Relaxed structures from a DFT study of an O vacancy near the interface of orthorhombic Hf0.5Zr0.5O2(100) on amorphous Al2O3

They can include metastable forms and reference structures, such as a clean host or a free molecule. Learned potentials proposed many of the starting structures, and made any amorphous part.

A periodic cell (Al54Hf25O180Zr25, charge +2), relaxed in HSE06:
284
Lattice="11.3069 0 0 0.0483 11.343 0 0 0 24.4208" pbc="T T T"
O 7.053 3.911 0.132
O 3.614 8.187 0.078
O 4.433 10.783 0.114
O 6.125 1.585 0.202
O 1.386 3.39 0.188
O 8.611 6.204 0.198
O 6.904 8.61 0.254
O 9.989 10.182 0.289
O 8.899 2.179 0.448
O 4.555 4.311 0.406
O 1.709 10.899 0.517
O 11.133 6.528 0.58
Zr 4.147 6.395 1.036
Zr 1.896 1.62 1.139
Zr 6.353 11.083 1.054
Zr 8.795 4.292 1.202
Zr 11.108 8.45 1.226
Hf 1.092 5.067 1.465
Hf 3.252 9.707 1.469
Hf 9.865 0.662 1.577
Hf 5.511 2.966 1.596
Hf 7.66 7.356 1.601
O 3.736 1.779 1.892
O 10.612 4.022 2.031
O 6.021 6.223 1.995
O 1.551 8.547 2.027
O 8.16 10.95 1.971
O 9.501 7.977 2.432
O 0.416 1.165 2.498
O 2.822 5.657 2.523
O 5.064 10.207 2.508
O 7.32 3.415 2.615
O 3.872 7.993 2.708
O 6.034 1.193 2.788
O 1.61 3.435 2.802
O 8.388 5.695 2.82
O 10.601 10.286 2.789
O 0.407 6.339 3.149
O 2.627 10.92 3.109
O 9.387 1.775 3.219
O 7.148 8.586 3.201
O 4.899 4.01 3.272
Zr 4.304 0.623 3.789
Zr 11.146 2.91 3.797
Zr 2.125 7.419 3.797
Zr 8.85 9.707 3.771
Zr 6.606 5.149 3.854
Hf 7.559 1.857 4.143
Hf 3.07 4.104 4.144
Hf 9.916 6.366 4.124
Hf 5.329 8.662 4.114
Hf 0.811 10.909 4.114
O 3.185 2.043 4.647
O 5.441 6.608 4.628
O 0.944 8.859 4.622
O 10.014 4.346 4.671
O 7.747 11.134 4.662
O 0.15 1.3 5.127
O 2.42 5.842 5.135
O 9.236 8.119 5.104
O 4.691 10.396 5.149
O 6.93 3.583 5.195
O 5.82 1.308 5.411
O 1.319 3.56 5.419
O 8.109 5.851 5.382
O 3.573 8.127 5.372
O 10.374 10.385 5.401
O 8.845 2.054 5.834
O 11.136 6.583 5.835
O 6.608 8.859 5.827
O 2.105 11.101 5.817
O 4.328 4.309 5.867
Zr 1.953 1.802 6.429
Zr 8.744 4.111 6.438
Zr 4.232 6.368 6.418
Zr 11.016 8.642 6.414
Zr 6.511 10.906 6.43
Hf 9.982 0.632 6.736
Hf 7.772 7.436 6.73
Hf 5.489 2.891 6.77
Hf 0.97 5.149 6.752
Hf 3.264 9.701 6.762
O 6.082 6.271 7.236
O 3.782 1.732 7.314
O 10.582 4.002 7.308
O 1.542 8.595 7.29
O 8.325 10.835 7.317
O 0.461 1.125 7.729
O 2.748 5.681 7.716
O 7.27 3.421 7.763
O 9.543 7.966 7.768
O 5.056 10.212 7.814
O 8.452 5.691 7.986
O 3.903 7.967 8.003
O 10.66 10.217 8.011
O 6.145 1.159 8.052
O 1.615 3.404 8.061
O 9.416 1.774 8.475
O 4.912 3.997 8.5
O 0.398 6.303 8.459
O 7.184 8.528 8.46
O 2.697 10.825 8.491
Zr 6.636 5.168 9.021
Zr 2.136 7.388 9.021
Zr 4.4 0.585 9.065
Zr 11.115 2.869 9.06
Zr 8.865 9.718 9.087
Hf 0.836 10.819 9.301
Hf 7.62 1.852 9.427
Hf 3.111 4.012 9.381
Hf 9.899 6.4 9.361
Hf 5.398 8.585 9.417
O 5.393 6.546 9.833
O 0.954 8.816 9.916
O 3.224 1.98 9.951
O 10.08 4.375 9.984
O 7.735 11.169 9.98
O 0.218 1.198 10.296
O 7.038 3.599 10.336
O 2.458 5.743 10.251
O 9.312 8.126 10.419
O 8.079 5.895 10.534
O 4.756 10.345 10.52
O 10.332 10.434 10.617
O 5.761 1.348 10.722
O 1.324 3.483 10.719
O 3.547 8.071 10.673
O 6.778 8.899 11.015
O 8.91 2.031 11.148
O 4.367 4.249 11.229
O 11.138 6.619 11.178
O 2.129 10.931 11.188
Zr 1.893 1.562 11.53
Zr 8.642 4.168 11.638
Zr 4.118 6.291 11.647
Zr 11.077 8.757 11.648
Zr 6.533 10.867 11.711
Hf 0.829 5.065 11.889
Hf 7.885 7.427 11.958
Hf 3.407 9.555 12.125
Hf 10.018 0.609 12.163
Hf 5.332 2.743 12.206
O 5.915 6.828 12.366
O 10.471 4.122 12.632
O 2.374 5.953 12.74
O 8.457 10.678 12.695
O 3.435 1.969 12.767
O 1.52 8.549 12.79
O 0.403 1.623 12.921
O 7.098 3.407 12.934
O 8.342 5.715 13.069
O 9.689 8.09 13.119
O 11.124 10.355 13.106
O 6.164 0.939 13.218
O 5.216 9.828 13.205
O 3.834 7.728 13.452
O 7.396 8.274 13.818
O 9.431 1.959 13.873
Al 10.988 2.966 13.896
O 1.398 3.88 13.858
Al 5.647 7.807 13.907
O 2.879 10.452 13.909
Al 2.121 7.184 14.048
O 4.428 3.807 14.137
Al 8.686 9.515 14.071
Al 2.908 2.905 14.183
Al 1.208 9.933 14.189
Al 7.893 2.674 14.299
O 0.327 6.368 14.477
Al 7.7 5.706 14.698
Al 10.197 7.365 14.718
Al 6.397 0.326 14.845
O 5.964 6.08 14.84
Al 4.221 9.947 15.014
Al 4.497 5.169 15.208
O 8.137 4.1 15.331
O 1.583 8.439 15.289
O 7.789 10.559 15.257
Al 1.002 4.945 15.376
O 2.776 5.812 15.377
O 10.043 9.058 15.392
O 6.985 1.821 15.499
O 10.873 3.813 15.535
O 5.285 8.524 15.51
O 2.337 2.153 15.568
O 0.79 11 15.633
O 8.901 6.619 15.682
O 5.067 11.321 15.818
Al 1.656 0.936 16.511
Al 9.423 3.873 16.517
O 3.249 9.934 16.543
Al 11.023 9.983 16.565
Al 2.2 8.652 16.946
Al 8.218 10.309 16.946
O 4.456 4.893 16.971
Al 6.122 8.156 17.02
Al 7.329 1.994 17.186
O 1.174 5.199 17.224
O 9.087 2.293 17.27
O 7.866 8.625 17.317
O 9.818 10.899 17.433
Al 2.919 5.665 17.456
Al 8.624 6.898 17.549
Al 4.342 11 17.499
O 6.654 6.477 17.561
O 7.286 0.296 17.745
O 0.463 1.406 17.762
O 9.057 5.024 17.778
O 3.054 7.385 17.787
O 0.713 9.195 17.804
O 2.802 0.667 17.858
O 6.508 3.255 17.946
Al 5.911 4.859 17.956
O 5.353 9.424 17.951
O 10.374 7.153 18.122
Al 10.105 1.179 18.246
Al 0.233 5.872 18.563
O 5.057 0.257 19.05
Al 1.642 1.125 19.166
Al 11.281 8.341 19.239
O 3.112 5.361 19.306
Al 6.901 0.113 19.457
Al 8.998 4.963 19.534
O 1.171 7.016 19.513
O 8.265 6.645 19.642
Al 5.011 9.251 19.646
Al 3.052 7.251 19.744
O 10.193 2.209 19.761
O 1.661 2.896 19.765
O 10.773 4.832 19.817
O 5.904 4.969 19.753
O 8.836 0.236 19.945
O 5.028 7.493 19.851
O 3.224 9.198 19.88
O 0.538 11.213 19.934
O 9.729 8.952 20.043
Al 3.072 3.894 20.25
Al 6.455 6.55 20.165
O 4.466 2.833 20.312
O 6.845 1.639 20.363
Al 0.075 3.274 20.433
O 8.137 3.745 20.377
O 6.492 10.002 20.369
O 2.736 0.564 20.526
Al 4.416 1.077 20.452
Al 6.276 3.371 20.515
Al 8.622 1.99 20.644
Al 10.282 10.589 20.571
Al 2.022 10.243 20.729
O 0.711 8.975 20.924
Al 8.64 7.902 21.123
O 7.137 6.96 21.718
O 2.987 7.189 21.785
O 4.99 0.294 21.963
O 2.621 4.258 21.98
O 0.215 2.834 22.141
Al 6.372 10.344 22.138
Al 0.231 7.894 22.228
O 7.979 9.189 22.239
O 6.218 3.465 22.331
O 9.823 7.329 22.309
O 10.341 10.766 22.33
O 8.754 2.047 22.411
O 2.713 10.086 22.431
O 0.539 6.162 22.515
O 5.292 8.945 22.465
Al 2.226 5.861 22.683
Al 3.6 8.556 22.766
Al 1.801 2.98 22.941
Al 3.625 0.12 23.098
Al 6.468 7.776 23.136
Al 8.895 10.262 23.276
O 2.686 1.559 23.419
Al 10.189 2.509 23.424
Al 10.175 6.004 23.537
O 7.361 11.136 23.492
Al 7.363 2.368 23.555
Al 5.781 4.641 23.572
O 5.473 6.365 23.65
O 0.501 8.862 23.681
O 9.947 4.259 23.774
Al 0.269 10.704 23.766
O 11.128 1.135 24.249
O 2.436 5.822 24.414

A periodic cell (Al54Hf25O180Zr25, charge +1, net moment 1 μB), relaxed in HSE06:
284
Lattice="11.3069 0 0 0.0483 11.343 0 0 0 24.4208" pbc="T T T"
O 6.182 1.629 0.103
O 7.126 3.976 0.057
O 3.601 8.173 0.12
O 7.608 8.635 0.086
O 4.46 10.785 0.098
O 1.372 3.371 0.185
O 4.712 4.513 0.241
O 8.677 6.082 0.257
O 10.037 10.062 0.377
O 8.985 2.183 0.503
O 1.759 10.934 0.507
O 11.183 6.498 0.594
Zr 6.376 11.162 0.991
Zr 1.909 1.602 1.127
Zr 4.158 6.401 1.081
Zr 8.847 4.211 1.219
Zr 11.101 8.39 1.293
Hf 9.863 0.616 1.545
Hf 5.519 3.062 1.478
Hf 1.11 5.05 1.47
Hf 7.562 7.207 1.535
Hf 3.248 9.729 1.469
O 3.77 1.834 1.797
O 8.147 10.965 1.957
O 10.655 4.064 2.087
O 1.552 8.611 2.093
O 5.932 6.174 2.251
O 9.461 7.909 2.446
O 0.403 1.144 2.477
O 5.081 10.232 2.47
O 7.298 3.411 2.571
O 2.822 5.648 2.554
O 6.043 1.23 2.713
O 3.867 8.01 2.737
O 1.63 3.407 2.808
O 8.356 5.665 2.834
O 10.573 10.257 2.843
O 0.408 6.392 3.144
O 7.106 8.56 3.1
O 2.641 10.978 3.097
O 9.396 1.782 3.202
O 4.88 3.949 3.234
Zr 4.341 0.642 3.742
Zr 8.802 9.654 3.723
Zr 11.151 2.891 3.79
Zr 2.125 7.427 3.813
Zr 6.583 5.132 3.895
Hf 7.565 1.841 4.091
Hf 3.079 4.09 4.142
Hf 9.896 6.361 4.096
Hf 5.337 8.656 4.102
Hf 0.808 10.897 4.105
O 3.198 2.03 4.642
O 7.737 11.119 4.628
O 10.023 4.334 4.676
O 5.463 6.63 4.717
O 0.963 8.866 4.657
O 0.162 1.283 5.121
O 9.224 8.104 5.096
O 4.696 10.397 5.118
O 6.95 3.533 5.192
O 2.426 5.833 5.151
O 5.819 1.297 5.38
O 1.327 3.548 5.423
O 8.109 5.828 5.397
O 3.571 8.129 5.388
O 10.382 10.373 5.426
O 8.858 2.031 5.82
O 4.371 4.313 5.846
O 11.136 6.58 5.827
O 6.642 8.869 5.799
O 2.105 11.095 5.821
Zr 1.96 1.788 6.418
Zr 8.758 4.085 6.425
Zr 4.236 6.372 6.427
Zr 11.016 8.635 6.41
Zr 6.516 10.902 6.4
Hf 9.986 0.617 6.727
Hf 0.972 5.148 6.741
Hf 7.774 7.425 6.721
Hf 5.503 2.876 6.756
Hf 3.262 9.702 6.751
O 3.789 1.729 7.308
O 10.59 3.997 7.312
O 6.087 6.277 7.264
O 1.541 8.599 7.304
O 8.322 10.835 7.313
O 0.463 1.117 7.73
O 2.746 5.668 7.724
O 7.272 3.416 7.761
O 9.535 7.96 7.765
O 5.056 10.211 7.796
O 6.15 1.156 8.042
O 8.458 5.679 7.989
O 3.903 7.964 8.008
O 10.654 10.21 8.029
O 1.619 3.394 8.063
O 9.418 1.778 8.475
O 4.915 3.99 8.491
O 0.398 6.304 8.456
O 7.181 8.531 8.45
O 2.7 10.827 8.493
Zr 6.638 5.165 9.015
Zr 2.134 7.387 9.018
Zr 4.4 0.586 9.053
Zr 11.12 2.867 9.054
Zr 8.858 9.717 9.082
Hf 0.837 10.821 9.297
Hf 7.622 1.854 9.418
Hf 3.114 4.012 9.373
Hf 9.897 6.397 9.352
Hf 5.398 8.581 9.408
O 5.393 6.544 9.833
O 0.959 8.82 9.921
O 3.223 1.976 9.95
O 10.089 4.375 9.993
O 7.737 11.177 9.978
O 0.217 1.198 10.299
O 7.047 3.596 10.337
O 2.463 5.74 10.251
O 9.318 8.125 10.412
O 8.081 5.896 10.534
O 4.759 10.341 10.511
O 10.329 10.439 10.626
O 5.76 1.352 10.717
O 1.326 3.485 10.724
O 3.545 8.069 10.67
O 6.796 8.908 11.002
O 8.912 2.031 11.154
O 4.378 4.247 11.229
O 11.142 6.624 11.175
O 2.129 10.932 11.193
Zr 1.889 1.565 11.531
Zr 8.642 4.165 11.637
Zr 4.118 6.287 11.641
Zr 11.08 8.764 11.642
Zr 6.532 10.87 11.7
Hf 0.821 5.067 11.889
Hf 7.888 7.43 11.948
Hf 3.404 9.55 12.119
Hf 10.022 0.617 12.168
Hf 5.33 2.737 12.217
O 5.916 6.854 12.343
O 10.468 4.133 12.644
O 2.374 5.94 12.737
O 8.452 10.69 12.703
O 3.424 1.981 12.77
O 1.518 8.548 12.79
O 0.398 1.643 12.925
O 7.102 3.396 12.946
O 8.333 5.716 13.064
O 9.689 8.1 13.11
O 11.129 10.361 13.109
O 6.124 0.924 13.212
O 5.22 9.805 13.192
O 3.829 7.723 13.441
O 7.404 8.266 13.822
O 9.434 1.977 13.891
Al 10.977 2.986 13.924
O 1.382 3.878 13.899
Al 5.642 7.823 13.888
O 2.882 10.449 13.907
Al 2.124 7.177 14.046
O 4.42 3.807 14.144
Al 8.683 9.52 14.072
Al 2.9 2.906 14.196
Al 1.21 9.927 14.193
Al 7.911 2.711 14.331
O 0.33 6.378 14.452
Al 7.681 5.731 14.69
Al 10.209 7.376 14.697
Al 6.399 0.331 14.839
O 5.943 6.091 14.794
Al 4.221 9.948 15.013
Al 4.486 5.184 15.2
O 1.586 8.434 15.29
O 7.789 10.564 15.259
O 8.104 4.139 15.366
Al 0.984 4.968 15.386
O 2.768 5.824 15.363
O 10.047 9.059 15.391
O 6.997 1.816 15.49
O 5.289 8.532 15.497
O 2.35 2.123 15.57
O 10.823 3.871 15.564
O 0.787 10.988 15.638
O 8.93 6.609 15.662
O 5.071 11.32 15.815
Al 1.662 0.914 16.515
O 3.253 9.926 16.537
Al 9.377 3.967 16.588
Al 11.022 9.976 16.579
O 4.463 4.925 16.96
Al 6.131 8.163 17.003
Al 2.209 8.642 16.951
Al 8.217 10.327 16.953
Al 7.324 2 17.182
O 1.168 5.23 17.213
O 9.081 2.337 17.254
O 7.876 8.64 17.295
O 6.69 6.486 17.449
O 9.82 10.919 17.434
Al 2.921 5.664 17.471
Al 8.602 6.905 17.482
Al 4.34 11.003 17.499
O 7.309 0.311 17.764
O 0.471 1.39 17.762
O 3.077 7.382 17.788
O 0.713 9.177 17.808
O 2.778 0.624 17.866
O 6.478 3.259 17.89
Al 5.952 4.887 17.914
O 8.962 5.09 17.89
O 5.351 9.414 17.951
Al 10.109 1.219 18.183
O 10.319 7.145 18.187
Al 0.216 5.858 18.574
O 5.057 0.326 18.996
Al 1.628 1.076 19.186
O 3.079 5.339 19.307
Al 11.317 8.339 19.278
Al 6.872 0.123 19.476
O 1.184 7.001 19.484
Al 4.982 9.199 19.63
O 10.806 4.729 19.738
O 5.841 4.946 19.684
Al 9.004 5.108 19.729
O 10.155 2.114 19.758
O 1.645 2.835 19.767
Al 3.03 7.231 19.761
O 7.992 6.727 19.883
O 4.98 7.465 19.913
O 3.202 9.178 19.86
O 9.787 8.976 20.024
O 0.505 11.193 20.017
O 8.72 0.188 20.066
O 4.424 2.832 20.333
O 8.118 3.741 20.335
Al 3.025 3.873 20.254
Al 4.413 1.076 20.441
O 6.786 1.662 20.365
Al 0.044 3.197 20.41
Al 6.285 6.44 20.407
O 6.374 10.035 20.371
O 2.743 0.519 20.515
Al 6.24 3.389 20.488
Al 8.569 1.987 20.646
Al 10.206 10.611 20.651
Al 2.024 10.215 20.756
O 0.772 8.915 20.967
Al 8.919 7.79 21.064
O 3 7.151 21.834
O 4.965 0.302 21.971
O 2.517 4.257 21.961
O 7.77 8.775 22.036
O 0.174 2.763 22.121
O 6.485 6.258 22.133
Al 6.28 10.313 22.123
O 6.204 3.551 22.296
O 8.703 2.079 22.417
Al 0.255 7.986 22.354
O 2.755 10.063 22.427
O 10.202 10.481 22.409
O 0.466 6.22 22.494
O 5.302 8.876 22.573
Al 2.152 5.849 22.693
O 9.818 7.679 22.707
Al 3.592 8.532 22.812
Al 1.75 2.957 22.927
Al 3.604 0.119 23.104
Al 6.632 7.799 23.134
O 2.678 1.567 23.397
Al 7.255 2.522 23.393
Al 10.158 2.472 23.431
Al 6.061 5 23.445
Al 8.767 9.661 23.424
O 7.357 10.882 23.435
Al 10.186 6.001 23.566
O 10.024 4.229 23.794
O 0.682 8.868 23.795
Al 0.196 10.634 23.794
O 11.099 1.056 24.195
O 2.44 5.807 24.418
O 5.939 6.714 24.366

A periodic cell (Al54Hf25O180Zr25, charge +1, net moment 1 μB), relaxed in HSE06:
284
Lattice="11.3069 0 0 0.0483 11.343 0 0 0 24.4208" pbc="T T T"
O 6.225 1.562 0.125
O 7.104 3.948 0.101
O 3.62 8.169 0.093
O 7.45 8.694 0.146
O 4.479 10.755 0.074
O 1.369 3.397 0.19
O 4.685 4.477 0.259
O 8.618 6.055 0.315
O 10.063 10.178 0.365
O 8.96 2.191 0.467
O 1.815 11.003 0.485
O 11.211 6.449 0.733
Zr 6.405 11.07 0.978
Zr 1.908 1.64 1.137
Zr 4.14 6.386 1.057
Zr 11.045 8.423 1.167
Zr 8.829 4.206 1.258
Hf 9.865 0.636 1.537
Hf 5.526 3.013 1.485
Hf 1.129 5.027 1.503
Hf 3.226 9.709 1.452
Hf 7.523 7.215 1.562
O 3.775 1.806 1.797
O 1.507 8.577 2.041
O 8.163 10.959 1.963
O 10.654 4.013 2.083
O 5.91 6.178 2.267
O 9.467 7.912 2.426
O 0.403 1.137 2.471
O 5.071 10.197 2.455
O 7.296 3.389 2.589
O 2.846 5.617 2.551
O 6.045 1.193 2.721
O 3.841 7.997 2.725
O 1.644 3.368 2.813
O 10.574 10.262 2.83
O 8.342 5.66 2.86
O 7.106 8.559 3.126
O 2.637 10.937 3.101
O 9.389 1.778 3.206
O 4.887 3.916 3.237
O 0.438 6.276 3.239
Zr 4.339 0.617 3.733
Zr 8.824 9.646 3.721
Zr 11.149 2.878 3.798
Zr 2.099 7.411 3.795
Zr 6.57 5.114 3.904
Hf 7.558 1.818 4.098
Hf 3.087 4.074 4.148
Hf 9.901 6.344 4.102
Hf 5.319 8.636 4.095
Hf 0.804 10.877 4.093
O 3.201 2.008 4.642
O 0.948 8.845 4.646
O 7.742 11.1 4.635
O 10.011 4.315 4.68
O 5.455 6.615 4.723
O 0.162 1.264 5.118
O 9.223 8.089 5.095
O 4.695 10.379 5.113
O 6.948 3.515 5.201
O 2.436 5.823 5.158
O 5.818 1.277 5.384
O 1.329 3.534 5.421
O 8.103 5.812 5.406
O 3.562 8.117 5.382
O 10.377 10.356 5.418
O 8.857 2.015 5.824
O 4.375 4.297 5.846
O 6.624 8.848 5.807
O 2.1 11.075 5.821
O 11.118 6.564 5.853
Zr 1.962 1.769 6.411
Zr 8.757 4.072 6.426
Zr 4.229 6.363 6.423
Zr 11.013 8.619 6.408
Zr 6.518 10.88 6.394
Hf 9.987 0.602 6.721
Hf 0.975 5.135 6.738
Hf 7.768 7.411 6.718
Hf 3.261 9.686 6.745
Hf 5.506 2.858 6.755
O 3.79 1.711 7.306
O 10.593 3.981 7.309
O 6.083 6.263 7.267
O 1.541 8.58 7.299
O 8.324 10.818 7.312
O 0.464 1.103 7.728
O 2.749 5.65 7.731
O 7.274 3.4 7.766
O 9.532 7.949 7.766
O 5.054 10.196 7.797
O 6.152 1.14 8.039
O 8.458 5.665 7.988
O 3.901 7.95 8.007
O 10.658 10.195 8.022
O 1.621 3.379 8.058
O 9.422 1.761 8.473
O 4.916 3.974 8.49
O 0.402 6.289 8.461
O 7.181 8.519 8.454
O 2.701 10.813 8.492
Zr 4.402 0.572 9.045
Zr 11.122 2.855 9.047
Zr 6.636 5.154 9.011
Zr 2.133 7.375 9.017
Zr 8.86 9.705 9.074
Hf 9.897 6.388 9.345
Hf 0.838 10.813 9.29
Hf 7.623 1.844 9.41
Hf 3.112 4.007 9.365
Hf 5.396 8.572 9.404
O 5.393 6.535 9.837
O 3.231 1.969 9.946
O 0.963 8.811 9.916
O 10.086 4.364 9.983
O 7.741 11.165 9.975
O 0.222 1.186 10.299
O 7.041 3.584 10.337
O 2.461 5.732 10.256
O 9.32 8.116 10.409
O 8.079 5.887 10.525
O 4.763 10.333 10.516
O 10.333 10.428 10.619
O 5.765 1.34 10.707
O 1.329 3.475 10.714
O 3.548 8.062 10.675
O 6.791 8.899 11.004
O 8.916 2.023 11.147
O 4.377 4.244 11.223
O 11.145 6.617 11.175
O 2.137 10.922 11.194
Zr 1.903 1.556 11.521
Zr 8.651 4.157 11.62
Zr 4.126 6.282 11.642
Zr 11.087 8.756 11.633
Zr 6.541 10.863 11.692
Hf 0.837 5.063 11.879
Hf 7.889 7.423 11.939
Hf 3.415 9.547 12.12
Hf 10.034 0.608 12.155
Hf 5.34 2.733 12.19
O 5.92 6.842 12.354
O 10.477 4.125 12.629
O 2.381 5.945 12.738
O 8.459 10.685 12.697
O 3.437 1.978 12.763
O 1.526 8.547 12.789
O 0.413 1.631 12.918
O 7.104 3.395 12.93
O 8.345 5.709 13.044
O 9.691 8.098 13.098
O 11.134 10.355 13.103
O 6.138 0.924 13.201
O 5.233 9.804 13.209
O 3.838 7.722 13.451
O 7.41 8.259 13.818
O 9.446 1.964 13.874
Al 10.993 2.975 13.899
O 1.394 3.883 13.873
Al 5.651 7.824 13.894
O 2.892 10.447 13.91
Al 2.129 7.181 14.042
O 4.423 3.816 14.141
Al 8.685 9.515 14.065
Al 2.909 2.912 14.18
Al 1.218 9.929 14.184
Al 7.91 2.679 14.296
O 0.338 6.375 14.455
Al 7.685 5.704 14.658
Al 10.218 7.376 14.671
Al 6.395 0.313 14.825
O 5.956 6.083 14.811
Al 4.225 9.943 15.023
Al 4.487 5.184 15.204
O 8.127 4.114 15.32
O 1.599 8.438 15.286
O 7.786 10.55 15.255
Al 0.997 4.961 15.38
O 2.763 5.818 15.374
O 10.054 9.051 15.382
O 7.009 1.796 15.473
O 10.854 3.844 15.543
O 5.292 8.523 15.512
O 2.342 2.146 15.559
O 8.933 6.602 15.622
O 0.798 10.995 15.63
O 5.076 11.318 15.823
Al 1.659 0.935 16.506
Al 9.397 3.911 16.527
O 3.262 9.931 16.553
Al 11.02 9.99 16.562
Al 2.21 8.649 16.947
Al 8.216 10.328 16.95
O 4.457 4.939 16.967
Al 6.131 8.159 17.019
Al 7.328 1.988 17.162
O 9.083 2.317 17.249
O 1.151 5.241 17.227
O 7.885 8.63 17.285
Al 8.619 6.902 17.404
O 9.817 10.936 17.403
Al 2.913 5.683 17.474
O 6.715 6.481 17.48
Al 4.343 11.008 17.511
O 0.464 1.415 17.749
O 7.29 0.303 17.764
O 6.498 3.271 17.843
O 8.99 5.063 17.801
O 3.083 7.399 17.791
O 0.708 9.181 17.789
O 2.789 0.663 17.855
Al 5.941 4.881 17.913
O 5.379 9.422 17.972
Al 10.106 1.212 18.216
O 10.284 7.144 18.211
Al 0.206 5.887 18.587
O 5.048 0.293 19.044
Al 1.626 1.135 19.167
O 3.089 5.375 19.311
Al 11.317 8.377 19.271
Al 6.88 0.137 19.484
O 1.179 7.031 19.476
Al 8.953 5.002 19.573
O 10.155 2.216 19.739
O 1.628 2.905 19.749
O 5.85 4.923 19.685
Al 5.018 9.222 19.659
O 10.738 4.83 19.812
Al 3.032 7.256 19.775
O 9.733 9.132 19.814
O 8.077 6.596 19.941
O 5.041 7.479 19.913
O 3.225 9.194 19.868
O 8.774 0.267 20.007
O 0.5 11.27 19.985
Al 3.01 3.925 20.276
O 6.786 1.67 20.367
O 4.401 2.859 20.372
Al 0.041 3.269 20.427
O 8.094 3.75 20.355
Al 6.3 6.404 20.427
O 6.449 10.04 20.417
O 2.722 0.561 20.496
Al 4.389 1.099 20.456
Al 6.22 3.383 20.549
Al 8.579 2.014 20.645
Al 10.24 10.657 20.619
Al 2.024 10.247 20.738
Al 8.909 7.926 20.811
O 0.709 8.985 20.929
O 2.968 7.184 21.8
O 2.433 4.356 21.948
O 4.94 0.338 21.983
O 0.18 2.824 22.126
O 6.438 6.202 22.143
O 7.875 8.58 22.06
Al 6.223 10.374 22.156
O 6.226 3.502 22.342
O 8.738 2.095 22.407
Al 11.336 8.175 22.393
O 2.778 10.105 22.39
O 10.246 10.394 22.364
O 0.315 6.382 22.53
O 5.311 8.87 22.525
Al 2.02 5.963 22.683
Al 3.576 8.556 22.79
Al 1.758 3.018 22.935
Al 3.579 0.148 23.139
Al 6.609 7.765 23.128
O 2.7 1.631 23.381
Al 10.175 2.531 23.431
O 7.41 10.833 23.376
Al 7.319 2.484 23.458
Al 6.04 4.957 23.473
O 9.876 7.932 23.5
Al 8.802 9.528 23.469
Al 10.177 6.09 23.746
O 10.008 4.286 23.807
O 0.816 8.984 23.755
Al 0.237 10.702 23.784
O 11.123 1.114 24.174
O 2.4 5.833 24.395
O 5.929 6.674 24.366
